{"formula": "amorphous HfO2 surface with OH at an areal density of 6.7 nm⁻²", "case": "surface O atom (bonded to 3 Hf; 3.9 Å below the adsorbate-free surface's top heavy atom) beside intact adsorbed Ta(NMe2)5, adsorbed at an areal density of 0.84/nm²", "xc": "r2SCAN+rVV10", "remark": "one small patch, and a learned potential made the glass; a bond of the surface opens", "shortest O–Hf bond [Å]": 1.98, "longest O–Hf bond [Å]": 2.17}